clean Ir(111), C atom (in C14H17Ru; bonded to 2 H and C, and to Ir of the surface) of the adsorbed product of the step Ru(EtCp)2 → C14H17Ru* + H* (Ru(EtCp)2 dissociates at a C-H bond of an ethyl's CH3), coverage 0.98 per nm²
functional: r²SCAN on r²SCAN+rVV10 geometries
remark: the product may have lower forms
Bader effective charge of carbon in the ground state: -0.13 e
final-state Bader charge of C, including the core-hole charge: -1.03 e
extra electrons in the adsorbate's Bader volumes with the core hole relative to the ground state (overestimate of charge transfer): 0.74

loss of one H atom from adsorbed CH3C(CH2)CH3 to the W(110) surface, leaving CH3C(CH2)CH2* and H*
functional: RPBE//rev-vdW-DF2
remark: not checked against measurements
reaction energy with each species adsorbed separately: -0.79 eV